DFT results

Calculations on Sb2Co2Al2O9 (No. 55) with r2SCAN yield a net spin moment of 0.00 μB per atom. Calculations on CuIn2GeO6 (No. 187) with AM05 yield a net spin moment of 0.00 μB per atom.